{"formula": "Sr4Sn3O10", "sg": "I4/mmm", "case": "+2.4% (100) biaxial strain", "xc": "DFT (PBEsol)", "V/N [Å³ per atom]": 14.5}